We ran rev-vdW-DF2 on Al(CH₃)₃F on Mo(321) (remark: a bond is so stretched that an adsorbate may be little more than its pieces) and found that its r(Al–F) within the adsorbate is 1.82 Å.

We ran harmonic free energies on optB88-vdW//rev-vdW-DF2 on surface-bound PF₃ on the Ni-terminated (100) plane of delta-phase Ni₂Si (unit-cell axes b < a < c) (lateral cell area: 1.05 nm²) (remark: not checked against measurements; rough, and ignores reactions) and found that its thermodynamic equilibrium coverage (T = 200 °C, p = 10 Pa PF₃) is 3.8 per nm², its thermodynamic equilibrium coverage (T = 300 °C, p = 10 Pa PF₃) is 3.8 per nm² and its thermodynamic equilibrium coverage (T = 400 °C, p = 10 Pa PF₃) is 0.0 per nm².

When silicon-doped, cation-deficient Al₀.₇₅Sc₀.₂₅N, hexagonal BN-like polymorph with planarity enforced, 18.8% dopant and 6.25% compensating vacancies on cation sites (zero pressure, one Al₂₄Sc₁₂Si₉N₄₈ SQS) is calculated with r²SCAN+rVV10, the average Bader charge of Al is 2.52 e, the average Bader charge of Si is 3.14 e, the average Bader charge of Sc is 1.89 e and the average Bader charge of N is -2.32 e.

When a Br atom (bonded to Si of the surface) of reacted SiBr4 (split into Br3Si (on Si) and Br (on Si)) on bare Si(100), with buckled dimers (p(2×2)) (coverage 0.85 per nm²) is calculated with r²SCAN on r²SCAN+rVV10 geometries (remark: other products may be lower), the ground-state partial charge on Br from Bader analysis is -0.67 e, the Q_Bader of Br (final state, incl. core-hole charge) is 0.02 e and the gain in QTAIM electron population of the adsorbate due to the core hole (exaggerates the charge transfer) is 0.09.